InGaZnO₄ in a low-density amorphous state at 5.53 g/cm³, O atom (neighbours Ga at 1.87 Å (which has 3 O), Ga at 1.89 Å (4 O), In at 2.06 Å (6 O); 2.97 Å from the defect) at an O vacancy (charge +1; the missing O was bonded to 3 In and 1 Ga; nearest metals Ga at 1.8 Å, In at 2.3 Å, In at 2.5 Å, In at 2.7 Å and Ga at 3.3 Å) by HSE06 on r2SCAN geometries (remark: a learned potential made the glass; this form is never the stable one in HSE06) -> l = 0 component of the spin population in the atom's PAW augmentation sphere 0.004 electrons, p-orbital spin population in the atom's PAW sphere 0.048 electrons
F2 adsorbed on amorphous SiO2 with 4.1 Si-CH3 per nm², coverage 0.69 per nm², intact by HSE06-D3//r2SCAN+rVV10 (remark: not checked against measurements; one small patch, and a learned potential made the glass; at best metastable, as a reacted form is lower in r2SCAN+rVV10) -> binding energy to the surface (negative if bound) -0.10 eV